DFT results

Sc$_3$Ag$_2$Zn$_2$ intermetallic (I4mm, #107), V$_{\mathrm{Zn}}^{×}$ defect, at the Zn-rich extreme; DFT-r2SCAN; formation energy E$_f$ 1.20 eV
calcium hafnium titanium oxide Ca$_2$HfTiO$_6$ (P2$_1$/c, #14), V$_{\mathrm{O}}^{×}$ defect, at the O-rich extreme; PBE0; formation energy E$_f$ 6.55 eV
Ba10As2Se7 (P21/c), neutral Se vacancy, Se-rich; DFT-r2SCAN; formation energy E$_f$ 4.97 eV
Ca$_3$Y$_2$SiS$_4$ (C2/m, #12), V$_{\mathrm{S}}^{×}$ defect, at the S-rich extreme; DFT-r2SCAN; formation energy E$_f$ 4.70 eV
Ba2AgWO6 (I4/m), neutral O vacancy, O-rich; DFT-r2SCAN; formation energy E$_f$ 0.90 eV
zirconium rhenium nitride Zr$_2$Re$_7$N$_{14}$ (C222$_1$, #20), V$_{\mathrm{N}}^{×}$ defect, at the N-rich extreme; DFT-PBEsol; formation energy E$_f$ 0.59 eV
Zr$_3$Pt$_2$CuInSn$_2$ (Imm2, #44), V$_{\mathrm{Cu}}^{×}$ defect, at the Cu-rich extreme; DFT-r2SCAN; formation energy E$_f$ 2.13 eV
HgMo2Te4 (P-3m1), neutral Te vacancy, Te-rich; r2SCAN+rVV10; formation energy E$_f$ 2.79 eV
Cu3MnS4 (P-43m), neutral Cu vacancy, Cu-rich; DFT-r2SCAN; formation energy E$_f$ 1.18 eV
thiogallate-type cadmium aluminum selenide, V$_{\mathrm{Cd}}^{×}$ defect, at the Cd-rich extreme; DFT-r2SCAN; formation energy E$_f$ 3.78 eV
antifluorite K2O (Fm-3m), neutral K vacancy, K-rich; r2SCAN+rVV10; formation energy E$_f$ 1.99 eV
yttrium gold oxide YAuO$_3$ (Pbcm, #57), V$_{\mathrm{O}}^{×}$ defect, at the O-rich extreme; DFT-r2SCAN; formation energy E$_f$ 1.93 eV